Computed values

compound, symmetry, method, remark, enthalpy of mixing ΔH_mix from the Immm end members KY2MnO5 and KLa2MnO5 [meV/atom]
MnYLaKO5, No. 44, r2SCAN-L, doubtful: it includes the strain energy of another functional's geometry, 11.48